r2SCAN meta-GGA predicts that Y2RuGe2 (No. 12) has a n(Y 4d) per atom summed over filled states of 2.0, a mean energy of the filled yttrium 4d states measured from the Fermi level of -2.31 eV, a n(Ru 4d) per atom summed over filled states of 7.5, a mean energy of the filled ruthenium 4d states measured from the Fermi level of -2.29 eV, a n(Ge 4s) per atom summed over filled states of 1.3 and a mean energy of the filled germanium 4s states measured from the Fermi level of -9.00 eV.